DFT results

clean (0001) surface of ruthenium, C atom (in CO; bonded to O, and to 3 Ru of the surface) of reacted W(CO)6 (split into C5O5W (on Ru) and CO (on Ru)), coverage 0.99 per nm²
functional: r2SCAN on r2SCAN+rVV10 geometries
remark: other products may be lower
ground-state Bader charge of C: 0.66 e
final-state Bader charge of C, including the core-hole charge: -0.03 e
screening electrons gained by the adsorbate with the core hole (Bader count, which overstates charge transfer): 1.15

single Rh adatom at a close-packed step of Ta(110)
functional: RPBE
energy change for attachment to the step from the lower terrace, relative to the terrace site: -0.454 eV

dimer-reconstructed Si(100)-(2×1) surface with each dimer atom capped by one H, etch step H2O2(g) → H2O (near the surface, with no covalent bond to it) + O (on its neighbour Si and a further Si), with the surface's Si-Si parted (the first reaction of H2O2 near the Si-Si back bond of (*Ge)(*Si)(*SiH)SiH; Ge in place of one of the site's Si neighbours), 1.18 nm² cell
functional: r2SCAN+rVV10
O-O distance at the transition state, a bond that the reaction breaks: 1.75 Å
lower bound for the TS imaginary mode (magnitude): 379 cm-1

gas-phase dissociative electron attachment e⁻ + WO2(OEt)2 → WO2(OEt) + OEt⁻
functional: r2SCAN-D4//ωB97X-D3(BJ)
remark: not checked against measurements
thermochemical threshold at 0 K: 3.04 eV

baddeleyite-type HfO2, Ru at an interstitial site (Ru_i), charge 0
functional: r2SCAN
Bader charge of one Hf atom 3.1 Å from the defect center: 2.61 e
mean Bader charge per atom for 2 O atoms lying 3.2 Å from the defect center: -1.36 e
Bader charge of one O atom 3.3 Å from the defect center: -1.36 e
Bader charge of one Hf atom 3.4 Å from the defect center: 2.64 e
Bader charge of one O atom 4.1 Å from the defect center: -1.34 e
Bader charge of one Hf atom 4.8 Å from the defect center: 2.64 e

V_O in amorphous In-Ga-Zn-O (In:Ga:Zn = 5:1:6 at. ratio), 162-atom sample no. 7, Fermi level at the conduction band minimum, against ½O2
functional: DD-PBE0
remark: a learned potential made the glass; not checked against measurements; corrected for the glass's own relaxation
minimum formation energy among the sites for charge +2: 2.08 eV

underdense amorphous InGaZnO4 of density 5.53 g/cm³, Ga atom (bonded to 4 O; 3.96 Å from the defect) at an O vacancy holding one H (charge -1; as H on metal; the missing O was bonded to 3 In and 1 Zn; nearest metals In at 1.7 Å, Zn at 2.0 Å, In at 2.5 Å, In at 2.7 Å and In at 2.8 Å)
functional: r2SCAN
remark: such values missed their lab check; a learned potential made the glass; it may ionize in a larger cell; metals trap two of the electrons, and in HSE06 such forms are almost never as stable as charge +1; the sign means little, as η is near 1
C_Q (e²qQ/h) of ⁷¹Ga: 18.3 MHz
asymmetry ηQ of the quadrupole coupling tensor: 0.95

β-Si3N4(0001) with 6.0 OH and 6.0 NH per nm², Mo(CO)6 adsorbed, 1.50 nm² cell, gas at 10 Pa
functional: transition-state theory on HSE06-D3(BJ)//r2SCAN+rVV10
remark: not checked against measurements; the slab has a lower form
lg θeq for molecular adsorption at 250 °C, with no reactions considered: -7.6